DFT results

Ta3Rh in Fm-3m by vdW-DF-cx → mean atomic volume 16.5 A^3/atom
Sc2B2O4SeS in Cm by DFT (r2SCAN) → mean atomic volume 16.4 A^3/atom